| Formula | System | Method | Remark | Adsorption energy before reaction (negative if bound) [eV] | Reaction energy (from the separated reactants to the product) [eV] |
|---|---|---|---|---|---|
| H-Si(110) surface with each top Si atom singly terminated | etch step (*Si)(*SiH)2SiH + HBr(g) → (*Si)(*SiH)SiHBr + *SiH2 (HBr breaking the Si-Si chain bond), 1.25 nm² cell | HSE06-D3(BJ)//r2SCAN+rVV10 with a CCSD(T) cluster correction | not checked against measurements | -0.15 | 0.06 |